Computed values

formula & case & functional & remark & stable charge from the valence band maximum to the conduction band minimum of Si$_{0.75}$Ge$_{0.25}$ [e] \\
\hline
Si dangling bond (backed by two Si and one Ge) with added F near the interface of SiO2 on Si0.75Ge0.25(110) strained to Si & 0.9 Å from interface 2 on the Si$_{0.75}$Ge$_{0.25}$ side & HISS & one site in one model; shallow levels aren't counted; a lower structure may be missing & 0.00 \\
Si dangling bond (backed by two Ge and one O) with added H near the interface of HfO2/SiO2 on Si0.75Ge0.25(001) strained to Si & depth 0.4 Å in Si$_{0.75}$Ge$_{0.25}$, interface 4 = lower (001) Si$_{0.75}$Ge$_{0.25}$ face meeting SiO$_2$ & r²SCAN & one site in one model; shallow levels aren't counted; a lower structure may be missing & 0.00 \\